CoPtIrO6 (P-31c) by r²SCAN+U => bulk modulus divided by modulus of rigidity 2.30, longitudinal sound velocity vL 4.99 km s⁻¹, transverse speed of sound 2.62 km s⁻¹, average speed of sound 2.93 km s⁻¹, Debye temperature TD 393 K, minimum lattice thermal conductivity 1.2 W/m·K